Fe2CoNi (#156) was studied in PBE, where its density of states within about 0.2 eV of the Fermi level equals 1.034 states/eV per atom, its mean Fermi velocity equals 2.459 10⁵ m/s, its spin polarisation near the Fermi level equals -62.55 %, its largest spin moment on one atom equals 2.500 μB, its Drude plasma energy (mean over directions) equals 5.246 eV and its Drude plasma energy (in the basal plane) equals 5.419 eV. Ca3InFeO6 (#167) was studied in PBE+U, where its largest spin moment on one atom equals 4.240 μB. Within PBE+D3(BJ), α-LiGaO2 is found to have a lowest optical phonon at the zone centre (negative if imaginary) of 218.7 cm⁻¹. Within PET-OMat-S (machine-learned potential), Mo2Al (Fm-3m) is found to have a lowest optical phonon at the zone centre (negative if imaginary) of -88.80 cm⁻¹.